| compound | space group | system | method | remark | net magnetic moment μ [μB/atom] | lab value |
|---|---|---|---|---|---|---|
| AgNiTi₂ | No. 225 | on the lattice of Sc2NiAg | r²SCAN | - | 0.71 | - |
| VSc₃O₄Br₄ | No. 42 | at 1.5 GPa | rev-vdW-DF2+U | - | 0.17 | - |
| Cd2MnS3 | P63mc | +1% biaxial strain in the (11-20) plane | WC | not the ground state | 0.83 | - |
| χ-Co₃W | - | -2% uniaxial strain along [0001] | BEEF-vdW | - | 0.23 | - |
| Mg3Mn2HgTe6 | P3m1 | - | r²SCAN | not the ground state | 0.83 | - |
| platinum manganese | No. 51 | - | HSEsol | not the ground state; doubtful | 2.36 | - |
| ω-iron | - | - | r²SCAN | - | 2.83 | Fe (Im-3m): saturation moment per atom 2.22 μB (bulk) |
| Y2MnCo2 | Immm | - | r²SCAN | - | 0.95 | - |
| RhNiMnSc | No. 47 | - | optB86b-vdW | - | 1.11 | - |
| Cu2SiO4 | I-42d | +0.8% biaxial strain in the (001) plane | HSE06 | - | 0.29 | - |
| iron(II,III) sulfide | No. 227 | at 5 GPa | r²SCAN | doubtful: the run may have ended in a false, metastable or unconverged electronic or spin state | 0.85 | - |
| NaDyS2 | R-3m | +2% biaxial strain in the (11-20) plane | GGA-PBEsol | - | 1.25 | - |